First-principles data

Within r2SCAN, As2Ca3 in Cmcm, #63 is found to have a net moment of 0.0 μB per atom.
Within r2SCAN, O4ScV in P2_12_12, #18 is found to have a net moment of 0.0 μB per atom.